Computed values

## Zn2AsBr (space group R3m)
r²SCAN results
volume: 25.6 Å³ per atom